ωB97M-V/SMD//B3LYP-D4 with no outer waters predicts that the [NiCl(H2O)5]2+ cation in aqueous media (octahedral coordination, spin doublet) (remark: spin-contaminated) has a highest occupied molecular orbital (HOMO) energy of -11.561 eV, a LUMO energy (may be a diffuse state) of -4.264 eV, a continuum solvation free energy ΔG_solv of -938.9 kJ mol⁻¹ and a μ (center-of-mass origin) of 6.12 D.
GGA-PBEsol predicts that the band of the antisymmetric C-H stretch of CH3 bonded to Si (6 modes per cell) at the reacting site after the step O-H* + SiMe3(NMe2) → O-SiMe3* + HNMe2 on amorphous InGaZnO4 surface with 6.9 OH groups per nm² (1.2 nm² per periodic cell) (remark: not checked against measurements; one small patch, and a learned potential made the glass; the product may have lower forms) has an out-of-plane IR intensity per cell of 11 km/mol.
r2SCAN meta-GGA gives magnesium impurity at the (11-23)[1-100] symmetric tilt boundary in hexagonal close-packed ruthenium (solute at the most compressed Ru site of the GB, 1 atom per 0.83 nm²) (remark: this method missed its lab check) a solute binding energy relative to a substitutional site in bulk Ru, negative if bound of -0.23 eV.
r2SCAN meta-GGA predicts that Ru on La's site in rhombohedral LaAlO3 (R-3c) (remark: this charge state isn't settled) has a Bader charge on Ru for defect charge state q = +3 of 2.11 e.
PBEsol with a finer k-mesh on r²SCAN+rVV10 geometries gives (001)-oriented polar orthorhombic Hf0.5Zr0.5O2 (space group Pca2_1) between short-circuited titanium-terminated TiN(111) electrodes (8 cation planes thick, ordered alloy, rock-salt TiN strained to fit the film, abrupt single-domain model, polarization counted from cubic fluorite, with Ru in place of the metal of the electrode's first plane at its top interface, at the bottom electrode) (remark: the same calculation in r2SCAN+rVV10 missed its lab check; includes any change in the interface's bonding) a ferroelectric modulation of the electron barrier height (polarisation away from minus towards the electrode) of 0.67 eV.
r2SCAN meta-GGA gives a complex of Al at the Hf position and S at the O position in monoclinic HfO2 (P21/c) (charge +3, on the O site with 3 Hf at 2.04 to 2.14 Å, atom: Al with 5 O at 1.83 to 2.00 Å, 1 S at 2.30 Å and 2 Hf at 2.76 to 2.83 Å, part of the defect) a ground-state Bader charge of Al of 2.48 e.
r²SCAN+rVV10 gives the reaction O-WCl5* + H → O-WCl4* + HCl (ligand's removal by a hydrogen atom; following O-H* + WCl6 → O-WCl5* + HCl; the grafted W is bonded to one O of the surface) on hydroxylated α-cristobalite SiO2(101) (single silanols, 4.9 OH/nm²) (A_cell = 1.63 nm²) a zero-point vibrational energy (ZPVE) correction to the energy of reaction, from separated reactants to separated products of 0.14 eV.
HSE06 on r²SCAN+rVV10 geometries predicts that wurtzite-type AlN with magnesium substituted on 25% and vanadium on 12.5% of the cation sites (fully relaxed, one Al30Mg12V6N48 SQS, uniform switching through the layered hexagonal (P6_3/mmc) structure) has a calculated electronic band gap (at the transition state) of 1.62 eV.